Mn₂Pt₃Al (space group P4mm, #99)
functional: optB88-vdW
density of states N(E) averaged over approximately EF ± 0.2 eV: 0.605 states/eV per atom
degree of spin polarisation around EF: 24.33 %
max. atomic spin moment ms: 3.505 μ_B

MoWSb₃ (space group Cm, #8), under 1 GPa pressure
functional: PBEsol
density of states N(E) averaged over approximately EF ± 0.2 eV: 0.459 states/eV per atom

W₂Si₃C₅ (space group Imm2, #44), -1.5% strain applied along the [010] axis
functional: mBEEF
density of states N(E) averaged over approximately EF ± 0.2 eV: 0.366 states/eV per atom

In3Cu2Co2Sb3 (space group P3m1)
functional: r²SCAN
density of states N(E) averaged over approximately EF ± 0.2 eV: 0.451 states/eV per atom
Hill-averaged shear modulus GH: 36.27 GPa
Hill-averaged Young's modulus: 95.85 GPa
elastic constant C11: 136.6 GPa
elastic constant C12: 78.86 GPa
elastic constant C13: 62.99 GPa

MnCoZrSi₂ (space group I-4m2, #119)
functional: PBEsol
density of states N(E) averaged over approximately EF ± 0.2 eV: 0.987 states/eV per atom
degree of spin polarisation around EF: -51.59 %
max. atomic spin moment ms: 1.460 μ_B
magnetocrystalline anisotropy energy (positive for an easy axis): -0.013 meV/atom
magnetocrystalline anisotropy constant K (K > 0 for an easy axis): -0.147 MJ/m³
mL (most magnetic element): 0.022 μ_B

Nb₄Mo₃Ni₂ (space group P-3m1, #164), -2.25% strain applied along the [1-100] axis
functional: r²SCAN
density of states N(E) averaged over approximately EF ± 0.2 eV: 1.010 states/eV per atom
strain-induced change in total energy: 4.317 meV/atom
σ (uniaxial, tension positive): -4.043 GPa

In₃GaAs₃P (space group P4/mmm, #123)
functional: BEEF-vdW
density of states N(E) averaged over approximately EF ± 0.2 eV: 0.570 states/eV per atom

α-MoB2 (space group P6/mmm), -3% biaxial strain in the (11-20) plane
functional: WC
density of states N(E) averaged over approximately EF ± 0.2 eV: 0.461 states/eV per atom
mean Fermi velocity ⟨vF⟩: 6.795 10⁵ m/s
strain-induced change in total energy: 33.02 meV/atom
avg. in-plane stress (+ = tension): -20.69 GPa

Ta2MoS5Se (space group Cm)
functional: LDA
density of states N(E) averaged over approximately EF ± 0.2 eV: 0.617 states/eV per atom

V2PtPdGa2 (space group P-6m2)
functional: HSEsol
remark: not the ground state; doubtful
density of states N(E) averaged over approximately EF ± 0.2 eV: 0.554 states/eV per atom

MoTe₂, atomically thin sheet, both in-plane lattice constants changed by +3.2%
functional: mBEEF
remark: doubtful: the average over energy may be far from the value at the Fermi level itself, and can even change the other way
density of states N(E) averaged over approximately EF ± 0.2 eV: 0.150 states/eV per atom

Mn₃Co₄ (space group I4mm, #107)
functional: r²SCAN
remark: doubtful: two programs disagree under PBEsol
density of states N(E) averaged over approximately EF ± 0.2 eV: 0.497 states/eV per atom
energy per atom referenced to the I4/mmm structure: 53.42 meV/atom

MgLaAgGa₂ (space group I-4m2, #119), constrained to the MgLaAgSi₂ lattice
functional: r2SCAN-L
density of states N(E) averaged over approximately EF ± 0.2 eV: 0.435 states/eV per atom

TiRuNi₃In₃ (space group Amm2, #38)
functional: HSE06
density of states N(E) averaged over approximately EF ± 0.2 eV: 0.395 states/eV per atom

D019 Fe₃Ga
functional: PBEsol
density of states N(E) averaged over approximately EF ± 0.2 eV: 0.759 states/eV per atom
degree of spin polarisation around EF: 8.75 %
max. atomic spin moment ms: 2.145 μ_B
magnetocrystalline anisotropy energy (positive for an easy axis): -0.157 meV/atom
magnetocrystalline anisotropy constant K (K > 0 for an easy axis): -2.173 MJ/m³
mL (most magnetic element): 0.051 μ_B
expt.: Fe3Ga (Fm-3m): ordered moment 1.5 μB (for Fe, 298 K, site A)

SrCuO₂ (space group P4/mmm, #123), constrained to the SrAgO₂ lattice
functional: LDA+U
density of states N(E) averaged over approximately EF ± 0.2 eV: 0.236 states/eV per atom
mean Fermi velocity ⟨vF⟩: 5.548 10⁵ m/s

Ni₃GeTe₄ (space group I-42m, #121)
functional: r2SCAN+rVV10
density of states N(E) averaged over approximately EF ± 0.2 eV: 0.664 states/eV per atom

CdPbSeTe (space group P4/nmm, #129), constrained to the CdHgSeTe lattice
functional: PBEsol
density of states N(E) averaged over approximately EF ± 0.2 eV: 0.249 states/eV per atom

Hf₂IrAl₅ (space group C2/m, #12)
functional: r2SCAN+D3(BJ)-ATM
density of states N(E) averaged over approximately EF ± 0.2 eV: 0.396 states/eV per atom

L12 Ti₃Au
functional: r2SCAN+rVV10
density of states N(E) averaged over approximately EF ± 0.2 eV: 1.461 states/eV per atom
mean Fermi velocity ⟨vF⟩: 1.953 10⁵ m/s

B₄N₂PSb (space group Cm, #8), (100) in-plane biaxial strain of -2%
functional: r2SCAN-L
density of states N(E) averaged over approximately EF ± 0.2 eV: 0.111 states/eV per atom

Sc₄PtCo₂Ga (space group R-3m, #166)
functional: r²SCAN
density of states N(E) averaged over approximately EF ± 0.2 eV: 0.379 states/eV per atom
degree of spin polarisation around EF: 14.09 %
Hill-averaged shear modulus GH: 64.00 GPa
Hill-averaged Young's modulus: 160.2 GPa
elastic constant C11: 199.1 GPa
elastic constant C12: 67.02 GPa

Y₄SeO₂ (space group R-3m, #166), (11-20) in-plane biaxial strain of -0.5%
functional: r2SCAN+SOC
density of states N(E) averaged over approximately EF ± 0.2 eV: 0.432 states/eV per atom

Co₂TiSi₂ (space group I4/mmm, #139), constrained to the Co₂HfSi₂ lattice
functional: r2SCAN+rVV10
density of states N(E) averaged over approximately EF ± 0.2 eV: 0.527 states/eV per atom